Calculated properties

transition-state theory on optB88-vdW//r2SCAN+rVV10 (no better than guessing on published processes) predicts that the initial uptake of HfCl4 after the inhibitor diethyl sulfide (100 Pa; a full layer wherever it stays) on pair of bare Cu(111) and, as its reference, amorphous SiO2 with 4.1 OH/nm² (P_prec = 10 Pa) (remark: r2SCAN+rVV10 missed its lab check on sticking probabilities; first steps on ideal surfaces, not a film's selectivity; one patch of a glass that a learned potential made; the limits are for a further step that takes 1 s or no time; the slab has a lower form; this approach missed its lab check on selectivity; uptake on Cu(111) is rough) has a lower limit of the common logarithm of the Cu(111)-to-SiO2 uptake-rate ratio at 150 °C of -8.1, a lower limit of the common logarithm of the Cu(111)-to-SiO2 uptake-rate ratio at 250 °C of -9.6, a lower limit of the common logarithm of the Cu(111)-to-SiO2 uptake-rate ratio at 350 °C of -10.5, an upper bound of log_10(r_Cu(111)/r_SiO2), r = uptake rate, at 150 °C of 0.0, an upper bound of log_10(r_Cu(111)/r_SiO2), r = uptake rate, at 250 °C of 0.0 and an upper bound of log_10(r_Cu(111)/r_SiO2), r = uptake rate, at 350 °C of 0.0.